Calculated properties

the gas-phase dissociation CoCp(CO)(py) → CoCp(py) + CO (py: pyridine) was studied in PBE0-D3(BJ)//ωB97X-D3(BJ) (remark: not checked against measurements; a ground state's spin is unsure), where its D_0 equals 1.22 eV.
Within r2SCAN+rVV10 with HSE06 band edges, Rh on Zn's site in ZnTe (F-43m) is found to have a ZPL for capture of a valence-band hole (initial charge state -1) of 1.24 eV, a Franck-Condon shift dFC for capture of a hole by a center of charge -1 of 0.27 eV, a mean phonon energy Eph for capture of a hole by the -1 charge state of 14 meV, a lower limit on the Huang–Rhys factor for hole capture by a center of charge -1 of 18.9, a classical activation energy for non-radiative capture of a hole by the defect with charge -1 of 0.88 eV and a 300 K emission peak width (FWHM) for capture of a VBM hole by the -1 charge state of 0.28 eV.
Within rev-vdW-DF2, a single P adatom on bare GaN(10-10) (remark: not checked against measurements) is found to have an E_ads (vs. isolated atom, negative = bound) of -2.958 eV.
Within r2SCAN, a Zn atom (bonded to 4 O; 3.87 Å from the defect) at interstitial H (charge -1; as a hydroxyl; nearest metals Ga at 2.5 Å, Zn at 2.5 Å, In at 3.0 Å, In at 3.0 Å and Ga at 3.0 Å) in amorphous 1:3:6 indium-gallium-zinc oxide (remark: such values missed their lab check; a learned potential made the glass; it may ionize in a larger cell; metals trap two of the electrons, and in HSE06 such forms are almost never as stable as charge +1) is found to have a ⁶⁷Zn C_Q of 18.5 MHz and an electric field gradient asymmetry parameter of 0.09.
Sn on B's site in NbB2 (P6/mmm) was studied in r2SCAN (remark: not checked against measurements; the ideal crystal is unstable in this method), where its defect formation energy of dissolved Sn, chemical potentials fixed by bulk Sn and bulk B equals 8.45 eV.
Within rev-vdW-DF2, the band of the symmetric Si-C stretch of CH3 bonded to Si (mixed with the symmetric Si-O stretch of O bonded to two Si; one mode per cell) at the reacting site after the step O-H* + SiMe3(NMe2) → O-SiMe3* + HNMe2 on Si(111) with a full monolayer of OH groups in on-top sites (cell covering 1.2 square nanometres) (remark: an idealized termination; the product may have lower forms) is found to have an average interatomic distance in the bonds that stretch of 1.874 Å.
A free-standing [110] NW (diameter 1.14 nm) of PtAl₂ (platinum dialuminide) (Fm-3m) (Al₁₆Pt₉ per period, 25 atoms in total) was studied in r2SCAN (remark: this method missed its lab check on elements' work functions), where its work function Φ equals 4.28 eV.
Within HSE06, substrate-free 1L 2H-WS₂ with one Ga adatom (remark: depends on the cell's size; not checked against measurements) is found to have a binding energy of the free neutral atom to the sheet (positive if bound) of 0.68 eV.
a parallel bilayer of H-WTe2 on SnS2 in AbC BcB stacking (bottom-up stacking notation, uppercase anions, strained into a commensurate 1×1 cell) was studied in HSE06-D3(BJ) on r2SCAN+rVV10 geometries (remark: not checked against measurements; rough at this method's coarser settings), where its electrostatic potential difference (vacuum above minus vacuum below) equals 91.3 mV.
Within optB88-vdW on rescaled r2SCAN+rVV10 geometries, cleavage on the (10-10) plane of ZrS2 (P-3m1) (1T polytype, with a stepped cut in a cell of 3.68 × 11.71 Å) (remark: not checked against measurements) is found to have a relaxed work of separation (both faces together, for the lowest structure found in r2SCAN+rVV10) of 1.332 J/m².
Within HSE06, a Cr-for-Si substitution (Cr_Si) in sinoite (disilicon dinitride oxide) (μ_tot(q = -1) = 3 μB, μ_tot(q = -2) = 4 μB) (remark: such energies were too low in their lab check) is found to have a vertical transition energy for radiative electron capture, initial charge state -1 of 0.58 eV, a Franck-Condon photoionization energy for electron release from charge -2 of 2.54 eV, a classical (Franck-Condon) emission energy for radiative hole capture at charge -2 of 4.05 eV and a Franck-Condon photoionization energy for hole release from charge -1 of 6.02 eV.
The recoil ejection of Ti from the surface of bare TiN(111), ending in Ti (kick along the outward normal to the Ti atom, which has 3 Ti-N bonds to the surface and is outermost, 0.93 nm² cell at 0 K, one trajectory after a recoil of 7.34 eV) was studied in r2SCAN molecular dynamics, where its kinetic energy of Ti along the surface normal at t = 93.53 fs equals 1.61 eV, its kinetic energy of Ti along the surface normal at t = 113.18 fs equals 1.20 eV and its kinetic energy of Ti along the surface normal at t = 138.44 fs equals 0.92 eV.
Ga on Hf's site near the interface of amorphous HfO2 on amorphous In3GaZn2O8 (2.0 Å into the amorphous HfO2 from interface 2, at a site bonded to 7 O) was studied in HSE06 (remark: one site in one model; this method missed its lab check), where its Fermi contact coupling of 17O at the atom carrying the most spin, charge state 0 equals -51.9 MHz.
Within HSE06-D3(BJ)//r2SCAN+rVV10, the reaction O-SiCl3* + N2H4 → O-SiCl2(NHNH2)* + HCl (co-reactant's ligand exchange; following O-H* + SiCl4 → O-SiCl3* + HCl; the grafted Si is bonded to one O of the surface) on α-cristobalite SiO2(101) with 4.9 single silanols per nm² (1.63 nm² cell) (remark: not checked against measurements) is found to have an initial-state adsorption energy ΔE_ads (negative if energetically favourable) of -0.99 eV, a reaction energy from separated reactants to separated products of 0.04 eV, a final-state energy with the by-product desorbed, referenced to the isolated reactants (best site found) of -0.15 eV, an energy of the adsorbed products relative to the separated reactants, prior to desorption of -0.41 eV and an E_des of the gas-phase product of 0.45 eV.
Within r2SCAN+rVV10//rev-vdW-DF2, NiCl adsorbed on Ni-terminated δ-Ni2Si(100) (axes b < a < c) precovered with 5.7 Cl per nm² (1.05 nm² cell) (remark: the same calculation in rev-vdW-DF2 missed its lab check on clean surfaces; an adsorbed state may be short-lived) is found to have a formation energy relative to Ni(s), HCl(g) and H₂(g) of -1.11 eV and a change in adsorption energy relative to the clean surface (positive = weaker binding) of 0.34 eV.
diffusion of the N self-interstitial along the Σ13 (31-40) twin boundary in WC-type TaN was studied in RPBE (remark: not checked against measurements), where its E_segr vs the same defect in bulk TaN (<0 = bound) equals -4.64 eV.
Within PBEsol (partly with r2SCAN force constants) + T-matrix and Boltzmann transport, interstitial N in bixbyite In2O3 (Ia-3) (charge +3, no free-carrier scattering, 1e20 defects/cm³) (remark: the same calculation in r2SCAN missed its lab check on dopants that give free carriers; the defect's scattering is probably a little low; rough, as an atom is too loosely held to be harmonic) is found to have a LTC at 300 K with the defect modelled as massless and altering only the interatomic force constants of 8.98 W m-1 K-1.
Co diffusion along the (21-31) twin boundary in hcp Ru was studied in PBEsol (remark: the same calculation in r2SCAN missed its lab check), where its ΔE_sub of Co relative to the most stable Co state there equals 0.00 eV, its ΔE(Co_Ru–V_Ru) vs. the lowest-energy Co configuration there equals 1.66 eV and its interstitial or interstitialcy Co defect energy, with the most stable Co state there as zero equals 0.87 eV.
Within r2SCAN, the Y–Si complex (Y_Hf–Si_Hf) in monoclinic hafnium oxide (P2₁/c) (charge -1, atom: Si with 4 O at 1.64 to 1.71 Å, part of the defect) is found to have a net Bader charge on Si in the ground state of 3.15 e.
the reaction SiH3N(CH3)2* → N(CH3)2* + SiH3* on Si-terminated Mo3Si(110) precovered with 7.4 Br per nm² (1.35 nm² cell) was studied in harmonic transition-state theory on rev-vdW-DF2 (remark: this method missed its lab check on clean surfaces' barriers; may be too fast, as any rise to the separated fragments isn't counted), where its decadic logarithm of the forward rate coefficient in s⁻¹ at 200 °C equals -24.9, its decadic logarithm of the forward rate coefficient in s⁻¹ at 300 °C equals -18.9, its decadic logarithm of the forward rate coefficient in s⁻¹ at 400 °C equals -14.8 and its log10 of the reactive sticking probability at 300 °C, assuming no blocking by the layer equals -31.8.
A B interstitial (Bᵢ) in B3 aluminum arsenide (growth conditions chosen to minimise the dopant's formation energy, B chemical potential -0.05 eV referenced to the element) was studied in r2SCAN with HSE06 band edges (remark: a lower state may be missing; not checked against measurements), where its E_form at the VBM (q = -2) equals 8.53 eV and its E_form at the VBM (q = -3) equals 10.96 eV.
EtCpH adsorbed on Al-terminated Ni2Al3(10-11) (EtCpH: 1-ethylcyclopentadiene) was studied in rev-vdW-DF2 (remark: this method missed its lab check on binding energies), where its ΔG of adsorption at 200 °C and a pressure of 10 Pa, harmonic adsorbate model equals -0.56 eV, its ΔG of adsorption at 300 °C and a pressure of 10 Pa, harmonic adsorbate model equals -0.26 eV and its ΔG of adsorption at 400 °C and a pressure of 10 Pa, harmonic adsorbate model equals 0.03 eV.
AlN:Sr,Ti (4.17 and 4.17 cat%, respectively), layered hexagonal structure with the layers fixed flat (fully relaxed Al₄₄Sr₂Ti₂N₄₈ supercell, one special quasi-random structure) was studied in HSE06 on r2SCAN+rVV10 geometries (remark: this method missed its lab check), where its calculated Eg (counting any defect levels) equals 2.77 eV.
Within r2SCAN, an O atom (bonded to 1 Ga and 3 Zn; 2.58 Å from the defect) at interstitial H (charge +1; as a hydroxyl; nearest metals Ga at 2.4 Å, Zn at 2.5 Å, Ga at 2.7 Å, Zn at 2.8 Å and In at 2.9 Å) in amorphous 1:1:2 indium-gallium-zinc oxide (remark: not checked against measurements; a learned potential made the glass; without the cell's charged background, about 0.2 eV higher per unit of positive charge; with the core hole its sign may differ) is found to have a ΔEB(O 1s, initial state) with respect to the pristine-film O average of 0.30 eV and an initial-state O 1s core-level binding energy shift relative to the same atom in the defect-free structure of 0.17 eV.
Within rev-vdW-DF2, an ordered monolayer of the amine C4H11N (R-NH2 → RNH2*, R = butyl) on bare WC(0001), ending in W (surface density 5.47 molecules per nm², 2 in each cell) (remark: this kind of calculation missed its lab check; such changes were mostly too negative) is found to have a work function shift relative to the uncoated surface of -3.07 eV.
the reaction Ir(Me-amd)(CO)2* → Ir(Me-amd)(CO)* + CO* on Ir(111) precovered with 7.4 Si per nm² (1.61 nm² cell, Me-amd: N,N'-dimethylacetamidinate) was studied in rev-vdW-DF2 (remark: this method missed its lab check on clean surfaces' barriers; the surface itself rearranges; the barrier may be far too high, as the path may not begin at the reactant's lowest pose), where its forward barrier Ea,fwd, referenced to the adsorbed reactant equals 1.81 eV.
Within DD-PBE0, interstitial O in amorphous In-Ga-Zn oxide (In:Ga:Zn = 2:3:1) (at a site where it rests at charge 0 as a peroxide ion, with O bonded to Ga at 2.09 Å, In at 2.26 Å, In at 2.42 Å, and O bonded to In at 2.18 Å, In at 2.28 Å, Fermi level at the conduction band minimum, against ½O2) (remark: a learned potential made the glass; not checked against measurements, and a related check on crystals missed; a single hole may be bound too weakly; one site in one model; includes a lasting rearrangement of the glass; a lower form of another sort isn't counted) is found to have an energy of formation for charge state -1 of -0.29 eV.
An Ir-for-Al substitution (Ir_Al) in AlInP₂ (P-4m2) was studied in DD-RSH-CAM (remark: a lower state may be missing), where its 300 K emission peak width (FWHM) for capture of a VBM hole by the -1 charge state equals 0.26 eV.
Within binary-encounter-Bethe (BEB) theory on Hartree-Fock orbitals with an ωB97M-V threshold, gaseous Pb(OH) (name: hydroxolead) (remark: this method missed its lab check; too low, as an outer core shell is left out) is found to have a peak electron-impact TICS of 6.13 Å².
A Si atom (bonded to 1 H at 1.67 Å and 4 Si at 2.35 to 2.53 Å; bonded to the added H; 8.4 Å into the Si from the interface) at interstitial H (charge -1; 7.4 Å into the Si from the interface) in a stack of (001)Si/Al₂O₃ structure was studied in PBEsol ΔSCF on HSE06 geometries (remark: atoms' shifts narrowly missed their lab check; one small model of the interface; the frozen core made Si's shifts 12% too large in test molecules), where its Si 2p binding energy shift with respect to the same atom without the defect equals -0.43 eV, its Si 2p binding-energy shift excluding final-state screening, vs. the same atom with no defect equals -0.44 eV and its Si 2p chemical shift due to final-state effects, relative to the same atom in the defect-free system equals 0.01 eV.
A Be substitutional (Be_C) in diamond (carbon) (defect charge +1, spin moment 3 μB, concentration 1·10²⁰ cm⁻³, neglecting scattering by free electrons and holes) was studied in PBEsol (partly with r2SCAN force constants) + T-matrix and Boltzmann transport (remark: the same calculation in r2SCAN missed its lab check on dopants that give free carriers; leaves out scattering by the defect's spin or reorientation; from a small supercell, whose images affect the defect strongly), where its phonon heat conductivity at a temperature of 200 K equals 1810 W m-1 K-1, its phonon heat conductivity at a temperature of 400 K equals 653 W m-1 K-1 and its phonon heat conductivity at a temperature of 600 K equals 491 W m-1 K-1.
Within r2SCAN, an In atom (bonded to 6 O; 2.48 Å from the defect) at interstitial H (charge +1; as a hydroxyl; nearest metals Zn at 2.4 Å, In at 2.5 Å, Zn at 2.5 Å, In at 2.6 Å and Zn at 2.7 Å) in amorphous 1:1:4 indium-gallium-zinc oxide (remark: such values missed their lab check, which had only other elements; a learned potential made the glass; includes a lasting rearrangement of the glass) is found to have a C_Q(¹¹⁵In) of 251 MHz and an electric field gradient asymmetry parameter of 0.84.